First-principles data

crystal & symmetry & measured & theory & result \\
\hline
LiBH4 & Pnma & - & r2SCAN & electron effective mass 1.50 m_e \\
Br1 Cu1 Te2 & P21/c & - & r²SCAN+rVV10 & hole mass (at 3° from [10−1]) 1.2 m_e; hole mass (along b) 1.4 m_e; hole mass (at 21° from [101]) 2.4 m_e \\
Cl5 In2 Li1 V1 & Cmc21 & - & r²SCAN+U+rVV10 & magnetisation 0.16 T \\
Ti5Nb2Pd & I4/mmm & - & r2SCAN & quadrupole coupling size (Pd) 13.8 MHz; highest NQR line (Pd) 4.15 MHz \\
Al1 B4 Cr1 & Immm & - & r2SCAN & magnetic moment 0.00 μB/atom \\
In6 Pd1 Sr2 & P-3m1 & - & r2SCAN & formation energy -0.50 eV/atom \\
AgAsO3 & C2/m & - & r2SCAN & electron density of states mass 0.29 m_e; effective density of conduction states at 300 K 4e+18 per cm³; distance to the next conduction band 3.63 eV; hole mass 1.2 m_e; hole density of states mass 3.5 m_e; effective density of valence states at 300 K 1.6e+20 per cm³ \\
hexagonal barium difluoride & - & BaF2 (Fm-3m): refractive index 1.46 (at 588 nm), electronic permittivity 2.09 & r²SCAN shifted to the HSE06 gap & refractive index at long wavelengths 1.59; electronic permittivity 2.52; refractive index at 589 nm 1.60; birefringence at long wavelengths 0.028; birefringence at 589 nm 0.029; Abbe number 88 \\
As2 Cd1 F12 O4 S2 & Fdd2 & - & r²SCAN shifted to the HSE06 gap & onset of direct absorption at 1 per μm 5.11 eV; calculated onset above band gap 0.04 eV; onset of direct absorption at 10 per μm 6.34 eV; direct absorption at 589 nm 0.00 per μm; efficiency of an ideal solar cell 0.5 μm thick by direct absorption 0.0 % \\
Sr5Pd2 & C2/c & - & r2SCAN & mean Bader basin volume (Sr) 29.5 Å³; mean Bader basin volume (Pd) 56.0 Å³ \\
Br6 Cs1 K1 Th1 & P-31c & - & r²SCAN+rVV10 & nearest neighbours (Th–Br) 2.85 Å; nearest neighbours (K–Br) 3.26 Å; nearest neighbours (Cs–Br) 3.56 Å \\
Ir1 Sc1 Zr1 & Pnma & - & r2SCAN & reflectance (450 nm) 45 %; reflectance (550 nm) 44 %; reflectance (633 nm) 48 %; reflectance (650 nm) 47 % \\